First-principles data

rev-vdW-DF2 run on Q³ α-cristobalite SiO2(101) surface (4.9 SiOH nm⁻²), band of the Si-O stretch of OH bonded to La and Si (mixed with the motion of the slab's own bonds; the higher in wavenumber of 2 such; one mode per cell) at the reacting site after the step La-O-H* + HfCl4 → La-O-HfCl3* + HCl (earlier: LaCp3 binds at O-H and loses Cp as CpH, then H2O replaces the grafted group's Cp with OH, releasing CpH (twice)), cell area 1.6 nm² (remark: the product may have lower forms) finished: average length of the bonds undergoing the stretching vibration = 1.633 Å